DFT results

Formula; Space group; Case; Method; Remark; Calculated E_g [eV]; observed
VPd2; Immm; -2.4% uniaxial strain along [001]; DFT-LDA; -; 0.00; -
Ni2CuMo; Pmm2; -; revTPSS; -; 0.00; -
Pb7STe6; R-3m; -; r2SCAN meta-GGA; -; 0.94; -
aluminum nitride (AlN); -; -; HSE06 hybrid DFT; -; 5.63; band gap 6.2 eV (2H, direct)
BiCsS2; R-3m; -; DD-RSH-CAM; -; 2.05; BiCsS2 (β, CsSbS2 type, P21/c): band gap 1.43 eV
Os2SrO6; P-31m; -; HISS; -; 0.00; -
AlSr3O; Pm-3m; -; HSEsol; -; 0.00; -
MnFe2Sn3; Cmmm; -; HSE06 hybrid DFT; -; 0.00; -
ZnLa2Ge; Fm-3m; -; HSE06 hybrid DFT; -; 0.00; -
Al3GaN3P; Amm2; at p = 15 GPa; HSE06 hybrid DFT; -; 0.29; -
Sn2CuAu2Co; Immm; uniaxial strain ∥ [100]: -0.75%; DFT (PBEsol); not the ground state; 0.00; -
TaTi2; Cmcm; -; HSEsol+SOC; -; 0.00; -